amorphous Ga-Zn oxide (Ga:Zn = 1:5), Zn atom (bonded to 4 O; 2.56 Å from the defect) at interstitial H (charge -1; as a hydroxyl; nearest metals Zn at 2.3 Å, Zn at 2.4 Å, Zn at 2.6 Å, Ga at 2.6 Å and Zn at 2.6 Å)
functional: HSE06 on r²SCAN geometries
remark: such values missed their lab check; a learned potential made the glass; metals trap two of the electrons, and in HSE06 such forms are almost never as stable as charge +1; includes a lasting rearrangement of the glass
⁶⁷Zn quadrupole coupling constant (C_Q): 21.8 MHz

amorphous InZnO_x (In/Zn = 1/2), Zn atom (bonded to 4 O at 1.96 to 1.99 Å), defect-free, quenched sample 5
functional: HSE06 on r²SCAN geometries
remark: such values missed their lab check; a learned potential made the glass
⁶⁷Zn quadrupole coupling constant (C_Q): 13.9 MHz

amorphous InZnO_x (In/Zn = 1/5), Zn atom (bonded to 4 O; 3.36 Å from the defect) at an O vacancy holding one H (charge -1; as H on metal; the missing O was bonded to 4 Zn; nearest metals Zn at 1.7 Å, Zn at 1.8 Å, Zn at 1.9 Å, Zn at 2.1 Å and Zn at 3.2 Å)
functional: DFT-r2SCAN
remark: such values missed their lab check; a learned potential made the glass; it may ionize in a larger cell; metals trap two of the electrons, and in HSE06 such forms are almost never as stable as charge +1
⁶⁷Zn quadrupole coupling constant (C_Q): 26.7 MHz
EFG asymmetry parameter η: 0.44